DFT results

Pd18BTe24 [Cm], no spin / DFT (r2SCAN) / ρ_calc: 8.25 g/cm3 / atomisation energy per atom: 3.41 eV per atom / DOS at the Fermi level: 0.475 per eV per atom
olivine-type Na2ZnCl4 / r2SCAN+rVV10 / ρ_calc: 2.47 g/cm3 / E_hull (compound itself excluded from the hull): -12 meV/atom / atomisation energy per atom: 3.16 eV per atom
V5Si2B [I4/mcm] / DFT (r2SCAN) / ρ_calc: 5.61 g/cm3 / E_hull (compound itself excluded from the hull): 61 meV/atom / atomisation energy per atom: 5.49 eV per atom / DOS at the Fermi level: 0.60 per eV per atom
MnAl3 [P-3m1] / DFT (r2SCAN) / ρ_calc: 3.81 g/cm3 / E_hull (compound itself excluded from the hull): 19 meV/atom / atomisation energy per atom: 3.71 eV per atom / DOS at the Fermi level: 0.37 per eV per atom [expt.: MnAl3 (phase not stated): density = 3.896 g/cm³ (X-ray)]
Y2AlGe [Amm2] / DFT (r2SCAN) / ρ_calc: 4.84 g/cm3 / E_hull (compound itself excluded from the hull): 19 meV/atom / atomisation energy per atom: 4.73 eV per atom / DOS at the Fermi level: 0.34 per eV per atom
Rb16K7InRh8Cl48 [P-3m1] / DFT (r2SCAN) / ρ_calc: 2.69 g/cm3 / E_hull (compound itself excluded from the hull): 35 meV/atom / atomisation energy per atom: 3.27 eV per atom
W4B3 [C2/m] / DFT (r2SCAN) / ρ_calc: 15.85 g/cm3 / E_hull (compound itself excluded from the hull): 107 meV/atom / atomisation energy per atom: 7.43 eV per atom / DOS at the Fermi level: 0.45 per eV per atom
Ag(C4H6N2S)(NO3) [P-1] / r2SCAN+rVV10 / ρ_calc: 2.51 g/cm3 / E_hull (compound itself excluded from the hull): 458 meV/atom / atomisation energy per atom: 4.24 eV per atom
CaGe3 [I4/mmm] / DFT (r2SCAN) / ρ_calc: 5.15 g/cm3 / E_hull (compound itself excluded from the hull): 164 meV/atom / atomisation energy per atom: 3.69 eV per atom / DOS at the Fermi level: 0.37 per eV per atom
In2AsTe [P4/mmm] / DFT (r2SCAN) / ρ_calc: 6.78 g/cm3 / E_hull (compound itself excluded from the hull): 202 meV/atom / atomisation energy per atom: 2.72 eV per atom / DOS at the Fermi level: 0.22 per eV per atom
GdAuIn [P-62m] / DFT (r2SCAN) / ρ_calc: 11.15 g/cm3 / E_hull (compound itself excluded from the hull): -65 meV/atom / atomisation energy per atom: 4.10 eV per atom / DOS at the Fermi level: 0.37 per eV per atom
Sc6WO12 [R-3] / DFT (r2SCAN) / ρ_calc: 4.98 g/cm3 / E_hull (compound itself excluded from the hull): -10 meV/atom / atomisation energy per atom: 7.05 eV per atom
MnSi2 [P4/mmm] / DFT (r2SCAN) / ρ_calc: 4.81 g/cm3 / E_hull (compound itself excluded from the hull): 44 meV/atom / atomisation energy per atom: 4.38 eV per atom / DOS at the Fermi level: 0.35 per eV per atom [expt.: MnSi2 (phase not stated): density = 5.24 g/cm³ (286 K)]
TaAuBe [Cmcm] / DFT (r2SCAN) / ρ_calc: 15.19 g/cm3 / E_hull (compound itself excluded from the hull): -34 meV/atom / atomisation energy per atom: 5.33 eV per atom / DOS at the Fermi level: 0.29 per eV per atom
Ti2NiRhSb2 [R3m] / r2SCAN+rVV10 / ρ_calc: 7.70 g/cm3 / E_hull (compound itself excluded from the hull): 49 meV/atom / atomisation energy per atom: 5.08 eV per atom / DOS at the Fermi level: 0.60 per eV per atom
Ni16Ti7SiO32 [P-43m] / hybrid DFT (HSE06) / ρ_calc: 5.27 g/cm3 / E_hull (compound itself excluded from the hull): 3 meV/atom
Mn2Ga2S5 [P-3m1] / r2SCAN+rVV10 / ρ_calc: 3.83 g/cm3 / E_hull (compound itself excluded from the hull): 15 meV/atom / atomisation energy per atom: 4.10 eV per atom [expt.: density = 3.73 g/cm³ (trigonal)]
chalcopyrite ZnSiP2 / DFT (r2SCAN) / ρ_calc: 3.41 g/cm3 / E_hull (compound itself excluded from the hull): -156 meV/atom / atomisation energy per atom: 3.63 eV per atom [expt.: density = 3.35 g/cm³ (chalcopyrite, pycnometric)]
Cd15NiSi16N32 [P1] / DFT (r2SCAN) / ρ_calc: 5.84 g/cm3 / E_hull (compound itself excluded from the hull): 33 meV/atom / atomisation energy per atom: 4.61 eV per atom
La3Pd7Ge4 [C2/m] / DFT (r2SCAN) / ρ_calc: 8.97 g/cm3 / E_hull (compound itself excluded from the hull): 34 meV/atom / atomisation energy per atom: 4.85 eV per atom / DOS at the Fermi level: 0.48 per eV per atom
In5Sn [Cmmm] / DFT (r2SCAN) / ρ_calc: 7.21 g/cm3 / atomisation energy per atom: 2.51 eV per atom / DOS at the Fermi level: 0.42 per eV per atom
KBaAg2Po4 [I4mm] / DFT (r2SCAN) / ρ_calc: 7.49 g/cm3 / E_hull (compound itself excluded from the hull): -10 meV/atom / atomisation energy per atom: 2.90 eV per atom / DOS at the Fermi level: 0.22 per eV per atom
Na3CuF6 [R-3] / r2SCAN+U+rVV10 / ρ_calc: 3.23 g/cm3 / E_hull (compound itself excluded from the hull): 10 meV/atom
Ni9O10 [P-1] / r2SCAN+U / ρ_calc: 6.39 g/cm3 / E_hull (compound itself excluded from the hull): 42 meV/atom
Ag5Au4Zn2 [P2/m] / DFT (r2SCAN) / ρ_calc: 12.85 g/cm3 / E_hull (compound itself excluded from the hull): 30 meV/atom / atomisation energy per atom: 2.91 eV per atom / DOS at the Fermi level: 0.26 per eV per atom
Ba(O2)2 [C2/c] / r2SCAN+rVV10 / ρ_calc: 4.75 g/cm3 / E_hull (compound itself excluded from the hull): 47 meV/atom / atomisation energy per atom: 4.00 eV per atom
Pu2In [P63/mmc] / DFT (r2SCAN) / ρ_calc: 11.91 g/cm3 / E_hull (compound itself excluded from the hull): 72 meV/atom / atomisation energy per atom: 3.29 eV per atom / DOS at the Fermi level: 1.17 per eV per atom
Y3Al3Cr2O12 [Ia-3d] / DFT (r2SCAN) / ρ_calc: 4.78 g/cm3 / E_hull (compound itself excluded from the hull): -2 meV/atom / atomisation energy per atom: 6.57 eV per atom
WHg7As8P8 [P1] / r2SCAN+rVV10 / ρ_calc: 7.16 g/cm3 / E_hull (compound itself excluded from the hull): 258 meV/atom / atomisation energy per atom: 2.57 eV per atom / DOS at the Fermi level: 0.05 per eV per atom
MnCoGe [P63mc] / DFT (r2SCAN) / ρ_calc: 8.03 g/cm3 / E_hull (compound itself excluded from the hull): 67 meV/atom / atomisation energy per atom: 4.11 eV per atom / DOS at the Fermi level: 0.34 per eV per atom
Ru2MoAl [Fm-3m] / DFT (r2SCAN) / ρ_calc: 9.60 g/cm3 / E_hull (compound itself excluded from the hull): 79 meV/atom / atomisation energy per atom: 5.81 eV per atom / DOS at the Fermi level: 0.62 per eV per atom
schafarzikite-type ZnSb2O4 / DFT (r2SCAN) / ρ_calc: 5.68 g/cm3 / E_hull (compound itself excluded from the hull): -8 meV/atom / atomisation energy per atom: 4.04 eV per atom